compound & space group & system & theory & remark & result \\
\hline
monoclinic ZrO2 & P21/c & Tc on Zr's site, charge 0, spin 3/2, about C1 symmetry, nucleus: Zr with 7 O at 2.05 to 2.26 Å, 3.19 Å from the atom with the most spin & PBEsol on HSE06 geometries & hardly checked against measurements for such a metal; the isotropic part is numerically unsure by about 3 MHz; the isotropic part lacks core polarization & a_iso(⁹¹Zr) -7.86 MHz \\
amorphous HfO2 surface model (OH coverage = 6.7 nm⁻²) & - & band of the bend of OH bonded to two Hf (mixed with the antisymmetric Hf-O stretch of OH bonded to two Hf; the 3rd highest in wavenumber of 4 such; one mode per cell) at the reacting site after the step O-H* + HfCl4 → O-HfCl3* + HCl, 1.2 nm² cell & PBEsol & not checked against measurements; one small patch, and a learned potential made the glass; the product may have lower forms & IR intensity per cell with the field normal to the surface 9.6 km/mol \\
clean AlN(10-10) & - & Hf atom (in C9H17HfN2; bonded to 2 N and 5 C, and to 2 N of the surface) of reacted HfCp(NMe2)3 (split into C9H17HfN2 (on Al and N) and C2H6N (on Al)), coverage 0.59 per nm² & r²SCAN+rVV10 & other products may be lower & vertical position with respect to the top non-H surface atom prior to adsorption 1.8 Å \\
Pd2Si & P-62m & Fe2P-type structure, in shear on (11-20) along [0001], other stresses relaxed & r2SCAN & - & E_strain at shear strain γ = 14% 80.1 meV/atom; E_strain at shear strain γ = 15.1% 91.4 meV/atom; E_strain at shear strain γ = 15.8% 97.7 meV/atom; E_strain at shear strain γ = 16.2% 101.0 meV/atom; E_strain at shear strain γ = 16.6% 102.7 meV/atom; E_strain at shear strain γ = 17.5% 108.2 meV/atom \\
reaction 2 Ni(iPr-amd)2(g) + 7 Al(CH3)3(g) → Ni2Al3(s) + 4 Al(iPr-amd)(CH3)2(g) + 13 CH3(g) & - & iPr-amd: N,N'-diisopropylacetamidinate & ωB97M-V with measured sublimation enthalpies and rev-vdW-DF2's formation energy of the solid & this method missed its lab check & ΔrH(298 K) 10.72 eV \\
NH3-assisted oxidation by H2O2 in water of the Si-Ge bond in a Si(GeH3)2(OH)-GeH3 cluster representing SiGe & - & 3 further explicit waters, etchant at 1 mol/L, its parts already together, multistep oxidation & ωB97M-V/SMD//B3LYP-D4 & this method missed its lab check; ωB97M-V's barriers for Ge and SiGe are far above those from measured etch rates & effective activation Gibbs energy at 25 °C (maximum rise above the lowest preceding minimum, reactants included) 68.7 kJ/mol; log10 of the reaction rate per bond in 1/s from the Eyring equation at 25 °C with the preassociated etchant complex at 1 M 0.8 \\
bare NiAl(110) & - & N atom (in a molecule with no bond to the surface; bonded to 2 C and Ta; N-C 1.44 to 1.45 Å, N-Ta 2.04 Å; one of 4 alike) of intact adsorbed Ta(NMe2)5, coverage 1.08 per nm² & RPBE ΔSCF on r²SCAN+rVV10 geometries & its lab check passed, but had no case like this; the hole is probably overscreened in this small cell & binding energy of the N 1s photoemission line (zero at the Fermi level, calibrated using one measured line) 397.64 eV \\
reconstructed SiO2 (α-cristobalite) (101) with NH2, after adsorbing 2.5 HF per nm² & - & 1.63 nm² cell & HSE06//r²SCAN+rVV10 & the surface is metastable, as it has a lower form & valence-band maximum (VBM) of the upper half-slab on the absolute vacuum scale -6.87 eV; LUMO level of the upper half of the slab relative to vacuum -0.80 eV \\